Calculated properties

Calculations on the neutral Ge vacancy (V$_{Ge}$) in Ge1 Pd1 Ti1 (space group F$\bar{4}$3m, cubic) (supercell size: 48 atoms) with r²SCAN yield a net μ$_{spin}$ per cell of 2 μ_B and a largest local magnetic moment (spin contribution) of 0.292 μ_B.
Calculations on a neutral Na-on-Sn antisite defect (Na$_{Sn}$) in Na10 Sn12 Sr1 (space group I$\bar{4}$3m, cubic) (supercell size: 46 atoms) with HSE yield a net μ$_{spin}$ per cell of 1 μ_B.
Calculations on the neutral Sr vacancy (V$_{Sr}$) in Cd1 Cl2 O2 Pb1 Sr1 (space group Cm, monoclinic) (supercell size: 28 atoms) with r²SCAN yield a net μ$_{spin}$ per cell of 2 μ_B and a largest local magnetic moment (spin contribution) of 0.367 μ_B.
With PBEsol+SOC, we obtain for a Co substitutional on Zn (Co$_{Zn}$) in chalcopyrite ZnSnP$_2$ (doped with 25% cobalt) (remark: doubtful: the moment doesn't fit the electron count, so bands are partly filled on this k-mesh) a net μ$_{spin}$ per cell of 2.426 μ_B, a largest local magnetic moment (spin contribution) of 1.666 μ_B and a highest atom-resolved orbital moment m$_L$ in absolute value of 0.127 μ_B.
Calculations on a Cr substitutional on Nb (Cr$_{Nb}$) in tetragonal KNbO$_3$ (doped with 25% chromium) with GGA-PBEsol yield a net μ$_{spin}$ per cell of 0.999 μ_B and a largest local magnetic moment (spin contribution) of 0.904 μ_B.
Calculations on a neutral Pb interstitial (Pb$_{i}$) in Ba1 O6 Os1 Pb1 (space group P312, trigonal) (supercell size: 27 atoms) with r²SCAN yield a net μ$_{spin}$ per cell of 2 μ_B and a largest local magnetic moment (spin contribution) of 0.499 μ_B.
Calculations on a Br substitutional on O (Br$_{O}$) in NiAs-type BaO (doped with 6.25% bromine) with DD-r2SCANH (remark: doubtful) yield a net μ$_{spin}$ per cell of 0.250 μ_B and a largest local magnetic moment (spin contribution) of 0.004 μ_B.
Calculations on the neutral W vacancy (V$_{W}$) in Mn2 Si1 W1 (space group P4/mmm, tetragonal) (supercell size: 32 atoms) with vdW-DF2 (remark: doubtful) yield a net μ$_{spin}$ per cell of 6.074 μ_B.
With r2SCAN+rVV10, we obtain for an In substitutional on Zn (In$_{Zn}$) (site 3 of 4) in Cd4 S7 Se1 Zn4 (space group P3m1, trigonal) (1 out of 12) (remark: doubtful: the moment doesn't fit the electron count, so bands are partly filled on this k-mesh) a net μ$_{spin}$ per cell of 0.875 μ_B and a largest local magnetic moment (spin contribution) of 0.224 μ_B.
Calculations on an Al substitutional on Si (Al$_{Si}$) in Hf1 O8 Si1 Sn2 (space group I$\bar{4}$m2, tetragonal) (1 out of 4) with r²SCAN yield a net μ$_{spin}$ per cell of 1 μ_B and a largest local magnetic moment (spin contribution) of 0.159 μ_B.
Calculations on Mn substituting for Zn in orthorhombic ZnSiN2 (space group Pna21) (1 in 8) with GGA-PBEsol yield a net μ$_{spin}$ per cell of 5 μ_B and a largest local magnetic moment (spin contribution) of 3.928 μ_B.
Calculations on a Si substitutional on Sb (Si$_{Sb}$) (6-fold site) in a sheet of Bi2 S3 Sb2 Se3 (1 out of 12) with GGA-PBEsol (remark: doubtful) yield a net μ$_{spin}$ per cell of 0.998 μ_B.
With HSE, we obtain for F substituting for O (site 2 of 6) in Hf5ZrN4O6 (space group Cm) (8.33% F) (remark: doubtful) a net μ$_{spin}$ per cell of 0.000 μ_B and a largest local magnetic moment (spin contribution) of 0.000 μ_B.
Calculations on a Ni substitutional on Zn (Ni$_{Zn}$) (site 1 of 4) in Cd1 O8 Zn7 (space group Amm2, orthorhombic) (1 out of 14) with r2SCAN+rVV10 yield a net μ$_{spin}$ per cell of 2 μ_B and a largest local magnetic moment (spin contribution) of 1.624 μ_B.
Calculations on an Ir substitutional on Be (Ir$_{Be}$) in B3 BeS (1 out of 27) with GGA-PBEsol yield a net μ$_{spin}$ per cell of 3 μ_B and a largest local magnetic moment (spin contribution) of 1.197 μ_B.
With r2SCAN+rVV10, we obtain for the neutral Tl vacancy (V$_{Tl}$) in Au4 S3 Tl2 (space group Pmmn, orthorhombic) (supercell size: 36 atoms) (remark: doubtful) a net μ$_{spin}$ per cell of 0.117 μ_B and a largest local magnetic moment (spin contribution) of 0.022 μ_B.
With HLE17, we obtain for Ge substituting for In (site 2 of 2) in monoclinic InVO4 (space group C2/m) (1 in 4) a net μ$_{spin}$ per cell of 1 μ_B and a largest local magnetic moment (spin contribution) of 0.400 μ_B.
With GGA-PBEsol, we obtain for a Ce substitutional on La (Ce$_{La}$) in Ba2 La1 O6 Ta1 (space group R$\bar{3}$, rhombohedral) (1 out of 4) a net μ$_{spin}$ per cell of 1 μ_B and a largest local magnetic moment (spin contribution) of 0.758 μ_B.
With SOGGA, we obtain for the neutral Ga vacancy (V$_{Ga}$) (site 2 of 2) in Al1 Ga3 N4 (space group I$\bar{4}$2m, tetragonal) (supercell size: 32 atoms) (remark: doubtful: the moment doesn't fit the electron count, so bands are partly filled on this k-mesh) a net μ$_{spin}$ per cell of 0.874 μ_B and a largest local magnetic moment (spin contribution) of 0.145 μ_B.
With r²SCAN, we obtain for the neutral Al vacancy (V$_{Al}$) (site 6 of 7) in Al7 As4 Ga1 P4 (space group P1, triclinic) (supercell size: 32 atoms) (remark: doubtful: the moment doesn't fit the electron count, so bands are partly filled on this k-mesh) a net μ$_{spin}$ per cell of 1.667 μ_B and a largest local magnetic moment (spin contribution) of 0.388 μ_B.
With LDA, we obtain for an Ag substitutional on Ti (Ag$_{Ti}$) in columbite TiO$_2$ (1 out of 8) (remark: doubtful: the moment doesn't fit the electron count, so bands are partly filled on this k-mesh) a net μ$_{spin}$ per cell of 0.768 μ_B and a largest local magnetic moment (spin contribution) of 0.215 μ_B.
With r²SCAN, we obtain for a neutral N interstitial (N$_{i}$) in Ga2 N4 Sn1 Zn1 (space group Pmm2, orthorhombic) (supercell size: 32 atoms) a net μ$_{spin}$ per cell of 1.031 μ_B and a largest local magnetic moment (spin contribution) of 0.237 μ_B.
With r²SCAN, we obtain for a neutral Mg vacancy in MgZn2O3 (space group P-3m1) (24-atom cell) a net μ$_{spin}$ per cell of 2 μ_B and a largest local magnetic moment (spin contribution) of 0.173 μ_B.
With GGA-PBEsol, we obtain for a Fe substitutional on Ni (Fe$_{Ni}$) in Ba1 H2 Ni3 O10 V2 (space group R$\bar{3}$m, rhombohedral) (1 out of 6) (remark: not the ground state) a net μ$_{spin}$ per cell of 14 μ_B and a largest local magnetic moment (spin contribution) of 3.554 μ_B.
With LDA, we obtain for the neutral P vacancy (V$_{P}$) (site 2 of 2) in Al4 As1 N1 P2 (space group Cm, monoclinic) (supercell size: 32 atoms) (remark: doubtful: the moment doesn't fit the electron count, so bands are partly filled on this k-mesh) a net μ$_{spin}$ per cell of 0.668 μ_B and a largest local magnetic moment (spin contribution) of 0.160 μ_B.
With LDA, we obtain for a neutral Te-on-I antisite defect (Te$_{I}$) in I1 Sc1 Te1 (space group P3m1, trigonal) (supercell size: 27 atoms) (remark: doubtful) a net μ$_{spin}$ per cell of 0.001 μ_B and a largest local magnetic moment (spin contribution) of 0.000 μ_B.
With GGA-PBEsol, we obtain for a Te substitutional on I (Te$_{I}$) in I1 S1 Sb1 (space group C2/m, monoclinic) (1 out of 12) (remark: doubtful: the moment doesn't fit the electron count, so bands are partly filled on this k-mesh) a net μ$_{spin}$ per cell of 0.548 μ_B and a largest local magnetic moment (spin contribution) of 0.188 μ_B.
With r2SCAN+D4, we obtain for the neutral In vacancy (V$_{In}$) (site 1 of 4) in In4 S3 Se3 (space group Cm, monoclinic) (supercell size: 30 atoms) a net μ$_{spin}$ per cell of 1 μ_B and a largest local magnetic moment (spin contribution) of 0.396 μ_B.
Calculations on the neutral P vacancy (V$_{P}$) in As1 B1 Ga1 P1 (space group R3m, rhombohedral) (biaxial ε$_∥$ = -1.2%, (0001) plane in the ordered lattice's basis, cell size 28 atoms) with SCAN+rVV10 yield a net μ$_{spin}$ per cell of 1 μ_B and a largest local magnetic moment (spin contribution) of 0.308 μ_B.
Calculations on the neutral Mo vacancy (V$_{Mo}$) (next to 3 Se and 3 Te) in Mo2 S1 Se2 Te1 (space group P$\bar{6}$m2, hexagonal) (supercell size: 36 atoms) with rVV10 yield a net μ$_{spin}$ per cell of 0.085 μ_B and a largest local magnetic moment (spin contribution) of 0.017 μ_B.
With r2SCAN+D4, we obtain for Br substituting for S in AlPSSe3 (space group P1) (1 in 8) a net μ$_{spin}$ per cell of 1 μ_B and a largest local magnetic moment (spin contribution) of 0.264 μ_B.
With HSE, we obtain for a Ta substitutional on Ti (Ta$_{Ti}$) in Cu2 Ti1 (space group Fd$\bar{3}$m, cubic) (1 out of 8) (remark: doubtful) a net μ$_{spin}$ per cell of 17.62 μ_B.